First-principles data

glassy titanium silicon lanthanum oxide (Si/(Ti+Si+La) = 0.24, La/(Ti+Si+La) = 0.13) / r²SCAN+rVV10 (remark: a learned potential made the glass) / ρ 3.91 g/cm3
amorphous Mo78Hf22 / r²SCAN (remark: a learned potential made the glass) / ρ 10.940 g/cm3 / average atomic coordination 12.847 / average nearest-neighbor bond length 2.946 Å / formation energy 0.221 eV/atom
non-crystalline Fe–Ta–B (78 at.% Fe, 9 at.% Ta and 13 at.% B) / r²SCAN (remark: a learned potential made the glass) / ρ 8.74 g/cm3
glassy Sb–Te (29 at.% Sb and 71 at.% Te) / r²SCAN+rVV10 (remark: a learned potential made the glass) / ρ 5.869 g/cm3 / Young's modulus 20.978 GPa / average atomic coordination 2.523 / average nearest-neighbor bond length 2.895 Å / formation energy 0.027 eV/atom